Simulation summary

formula, space group, case, functional, remark, surface energy [J/m²], expt.
TaNiB2, "Pnma, No. 62", "(001) slab, 12.2-Å-thick slab", DFT-PBEsol, -, 3.35, -
GaAl2As3, "I-4m2, No. 119", "(100) slab, 8.0-Å-thick slab", MACE-MPA-0 (machine-learned potential), -, 0.62, -
monoclinic KO3Cl, -, "(010) slab, 8.4-Å-thick slab", PBE+D3, -, 0.33, -
ordered LiTa0.5Nb0.5O3, "R-3, No. 148", "(11-20) slab, 7.7-Å-thick slab", MACE-MPA-0 (machine-learned potential), -, 1.04, -
TiSnS4, "Imma, No. 74", "(110) slab, 12.5-Å-thick slab", DFT-PBEsol, -, 0.33, -
ZrTiNbN3, "Imm2, No. 44", "(010) slab, 6.6-Å-thick slab", SevenNet-0 (machine-learned potential), -, 1.12, -
chalcopyrite CdSnAs2, -, "(110) slab, 8.7-Å-thick slab", WC, doubtful: it includes the strain energy of another functional's geometry, 0.51, -
YSc4N5, "C2/m, No. 12", "(110) slab, 9.1-Å-thick slab", DFT-PBE, doubtful: it includes the strain energy of another functional's geometry, 2.39, -
rutile TiO2, -, "(100) slab, 4.6-Å-thick slab", DFT (r2SCAN), doubtful: it includes the strain energy of another functional's geometry, 0.91, "TiO2 (rutile, P42/mnm): mean surface energy 2.2 J/m² (surface enthalpy)"
V2W3, "C2/m, No. 12", "(110) slab, 8.2-Å-thick slab", DFT-PBEsol, -, 3.57, -
FeSi-type PtAl, -, "(001) slab, 9.8-Å-thick slab", WC, doubtful: it includes the strain energy of another functional's geometry, 1.61, -
FePd, "P6_3/mmc, No. 194", "(10-10) slab, 9.3-Å-thick slab", DFT (LDA), doubtful: it includes the strain energy of another functional's geometry, 2.00, -